Calculated properties

crystal; symmetry; case; functional; remark; result
pair of neutral Xe and Hg atoms in vacuum; -; head-on approach along the lowest potential curve found, at the stated c.m. energy; scalar-relativistic ωB97M-V; not checked against measurements; "internuclear separation at closest approach for E = 1000 eV 0.784 Å; internuclear separation at closest approach for E = 3000 eV 0.575 Å"
amorphous InGaO_x (In/Ga = 1/1); -; "O atom (neighbours In at 2.04 Å (which has 6 O), In at 2.14 Å (5 O), In at 2.15 Å (7 O); 3.4 Å from the defect) at an O vacancy (charge 0; the missing O was bonded to 1 In and 2 Ga; nearest metals Ga at 1.4 Å, Ga at 1.6 Å, In at 2.6 Å, In at 3.8 Å and In at 3.9 Å)"; DFT-r2SCAN; "such values missed their lab check; a learned potential made the glass; the sign means little, as η is near 1"; "¹⁷O C_Q 2.51 MHz; quadrupolar asymmetry parameter η_Q 0.91"
gas-phase dissociation TeMe(SiH3) → TeMe + SiH3; -; -; CCSD(T)//ωB97X-D3(BJ); not checked against measurements; energy required to break the bond at T = 0 K 2.56 eV
reaction Ru(EtCp)2* → Ru(cyclo[C(CHCH3)CHCHCHCH])(EtCp)* + H* on Ru(0001) precovered with 7.5 O per nm²; -; surface cell area 1.59 nm²; harmonic transition-state theory on RPBE//rev-vdW-DF2; "the barrier may be too high, as the path starts above the reactants' lowest state; any barrier to entering the layer is left out; may be too fast, as any rise to the separated fragments isn't counted"; log10 of the probability of reaction per impinging gas molecule at 300 °C, provided the layer does not block it -19.8
amorphous SiO2 with 4.1 OH per nm²; -; "Cl atom (in Cl3Si2; bonded to Si; one of 3 alike) of the adsorbed product of the step O-H* + (O)2Si(SiCl3)Cl* → (O)3Si(SiCl3)* + HCl (earlier: Si2Cl6 binds at O-H and loses Cl as HCl, then the grafted group loses Cl as HCl to another O-H; SiCl3 = trichlorosilyl), coverage 0.69 per nm²"; r2SCAN ΔSCF on r2SCAN+rVV10 geometries; "its lab check passed, but had no case like this; one small patch, and a learned potential made the glass; the surface is metastable, as it has a lower form; the product may have lower forms"; Cl 2p3/2 binding energy (referenced to the vacuum level of the adsorbate-free surface, calibrated to one measured line) 205.89 eV
alpha-Al2O3; R-3c; vacancy of O next to interstitial H, charge 0, spin 1/2, about C1 symmetry, nucleus: H with 2 Al at 1.65 to 1.81 Å, part of the defect, 2.26 Å from the atom with the most spin; DD-PBE0 on HSE06 geometries; this charge is never the stable one; "¹H Fermi contact coupling 48.2 MHz; ¹H anisotropic hyperfine constant b (A∥ = a + 2b) 20.9 MHz; integrated spin magnetization in the atom's Voronoi volume 0.230 electrons"
Si27C18O45H54 model of porous organosilicate glass (SiCOH) with two methyls for every three silicon atoms; -; one triplet O2 molecule, bottleneck geometry for a single cell: centre to nearest atom of the empty glass 3 Å, shortest guest–glass separation O···H 2.84 Å; transition-state theory on r2SCAN+rVV10; "not checked against measurements; the glass is a bond-switching model; the search can miss sites where the gas takes an electron or reacts; may be far too high, as there is hardly a barrier; a lower path may be missing; the top is approximate, as no saddle converged; uncertain by an order of magnitude or more; a real film may be far more permeable"; "log10 of that cell's dilute-gas permeability in mol/(m s Pa) at 25 °C -11.1; log10 of that cell's dilute-gas permeability in mol/(m s Pa) at 200 °C -11.6; log10 of that cell's dilute-gas permeability in mol/(m s Pa) at 400 °C -11.8"
trigonal Ni2Al3; P-3m1; Ni antisite on the Al site, crystallographic orbit of multiplicity 1, site-symmetry group -3m.; DFT-r2SCAN; -; "relaxation volume in a 135-site supercell -2.7 Å³; net atomic charge of antisite Ni from Bader analysis -0.23 e"
pristine W(110); -; "reaction Hf(NMe2)4 → C8H23HfN4* + H* (by C-H scission; Hf(NMe2)4 = tetrakis(dimethylamido)hafnium) at a full inhibitor layer of 1,2-ethanedithiol (bound by ethanedithiol → C2H4* + 2 S* + H2; 2.0 per nm²), in-plane cell area 1.48 nm², pressure of the gas 10 Pa"; transition-state theory on rev-vdW-DF2//r2SCAN+rVV10; "not checked against measurements; assumes that the H is carried off; the inhibitors move aside, over an unknown barrier; with estimated vibrations"; "log₁₀ of the net reaction rate per surface site (s⁻¹) at 150 °C, side reactions ignored 0.3; log₁₀ of the net reaction rate per surface site (s⁻¹) at 250 °C, side reactions ignored -1.0; log₁₀ of the net reaction rate per surface site (s⁻¹) at 350 °C, side reactions ignored -1.9"
cubic Co (cobalt); Fm-3m; substrate-free layer, 0.52 nm thick, parallel to the (100) plane, 3 monolayers; RPBE on rescaled PBEsol geometries; not checked against measurements; "energy per atom relative to the bulk crystal at 0 K 0.589 eV/atom; excess energy normalized by the nominal surface area at 0 K 2.25 J/m2"
Mo self-diffusion along the Σ19 (116)[1-10] symmetric tilt grain boundary in bcc Mo; -; -; DFT-r2SCAN; "this method missed its lab check; may depend on the cell's width"; "activation energy for diffusion along [33-1] (including any defect formation energy) 3.13 eV; activation energy difference relative to bulk diffusion, along the easiest direction -3.26 eV"
first intermediate of the wet-etch step in which aqueous H3PO4 breaks the Si-N bond of the silicon nitride cluster Si(NH2)(OH)2-NH2; -; "3 further explicit waters, etchant at 1 mol/L, associative path; at this point: adduct"; ωB97M-V/SMD//B3LYP-D4; -; "Si–N(leaving group) Wiberg bond index 0.43; IAO partial charge of the central Si 1.81 e; IAO charge on the leaving N -0.77 e"